Computed values

formula  symmetry  theory  result
Cs2Sn2PSb  P3m1  DFT (PBEsol)  elastic Debye temperature 171.1 K
IrAuS2  R-3m  DFT-LDA  calculated band gap 0.88 eV